Simulation summary

the reaction H2* → 2 H* on Ru(0001) precovered with 2.0 tmm per nm² (1.02 nm² cell, tmm: trimethylenemethane) was studied in r²SCAN+rVV10//rev-vdW-DF2 (remark: not checked against measurements), where its reaction energy (each species adsorbed separately) equals -0.89 eV.